- Hf2ZrNbN4 (Pmm2), neutral Nb-on-Hf antisite (site 2 of 2), 32-atom cell: HSE06 density of states within about 0.4 eV of the Fermi level 0.268 states/eV per atom
- Fe₃Co₃Ni₄ (P3m1, no. 156): HSE06 density of states within about 0.4 eV of the Fermi level 0.416 states/eV per atom, spin polarisation near the Fermi level -48.93 %, largest spin moment on one atom 3.148 μB
- Ta₂Sn₃Se₁₀ (P1̄, no. 2), In_Sn (site 1 of 2), on 1 of 6 sublattice sites: rVV10 density of states within about 0.4 eV of the Fermi level 0.340 states/eV per atom
- ordered Ta₅Ge₂.₅Si₀.₅ (F222, no. 22), W_Ta (4-fold site), on 1 of 20 sublattice sites: r²SCAN+D3(BJ) density of states within about 0.4 eV of the Fermi level 0.389 states/eV per atom
- MgSc₃Ni₂ (P4/mmm, no. 123): HSE06 density of states within about 0.4 eV of the Fermi level 0.545 states/eV per atom
- Mg₂Mo₃O₈ (P6₃mc, no. 186), Ta_Mo, on 1 of 6 sublattice sites: vdW-DF2 (remark: doubtful: a label or description may not fit the structure that was computed) density of states within about 0.4 eV of the Fermi level 0.158 states/eV per atom
- Ta₅MoIr₆ (Amm2, no. 38), distant pair: SCAN+rVV10 density of states within about 0.4 eV of the Fermi level 0.689 states/eV per atom
- TaIr(001) surface (Pmma, no. 51), d_slab = 9.6 Å: HSE06 density of states within about 0.4 eV of the Fermi level 0.618 states/eV per atom